First-principles data

At the HSE06 on r2SCAN geometries level, an In atom (neighbours O at 2.06, 2.13, 2.14, 2.14 and 2.31 Å; nearest metal Zn at 2.96 Å; 2.16 Å from the defect) at an O vacancy (charge +1; the missing O was bonded to 3 In; nearest metals In at 2.1 Å, In at 2.2 Å, In at 2.3 Å, Zn at 2.9 Å and Ga at 3.4 Å) in amorphous InGaZnO4 cooled from the melt at 3 K/ps (remark: not checked against measurements; a learned potential made the glass; this method's Ga and In couplings were 30 to 70% too small in two measured radicals; the isotropic part lacks core polarization; this form is never the stable one in HSE06) shows an isotropic ¹¹⁵In hyperfine coupling of 744 MHz, a principal ¹¹⁵In hyperfine value (smallest in size) of 709 MHz, a principal ¹¹⁵In hyperfine value (middle in size) of 711 MHz and a principal ¹¹⁵In hyperfine value (largest in size) of 812 MHz.